First-principles data

YPd₂F₈ (C2/m, no. 12) was studied in r2SCAN, where its elastic modulus c46 equals 2.5 GPa.